DFT results

Compound & Symmetry & Method & Energy above the convex hull [meV per atom] & Cohesive energy of the solid [eV/atom] & Calculated density [g/cm³] \\
\hline
tetragonal Tc(CO)₃(OH)·H₂O & I4̄ & r2SCAN+rVV10 & 107 & 5.23 & 2.51 \\